crystal; case; method; remark; iridium–hydrogen bond length [Å]; shortest Ir–Ir bond length [Å]; longest Ir-Ir bond distance [Å]; shortest surface–adsorbate Ir–B distance [Å]; max. Ir-B bond length (substrate-adsorbate) [Å]
pristine iridium (111) substrate; "surface Ir atom (bonded to H and 9 Ir, and to 2 B of the adsorbate; 0.2 Å above the adsorbate-free surface's top heavy atom) beside reacted B2H6 (split into B2H3 (on Ir) and 3 × H (on Ir)), 0.98 nm⁻² coverage"; r2SCAN+rVV10; other products may be lower; 1.84; 2.71; 2.81; 2.14; 2.15